First-principles data

compound; space group; case; method; remark; ΔE relative to the P4/mmm configuration [meV per atom]
HfMn2AsP; I4mm, #107; -; vdW-DF3-opt1; doubtful: it includes the strain energy of another functional's geometry; -7.231
MoTlOF2; Imma, #74; Imma configuration; BLYP; doubtful: it includes the strain energy of another functional's geometry; -49.14
TaNb2Mn3; I4/mmm; I4/mmm order with 56% unlike pairs; MACE-MPA-0 (machine-learned potential); -; -0.117
CaSnS2; Imma; -; r²SCANh; doubtful: it includes the strain energy of another functional's geometry; 22.34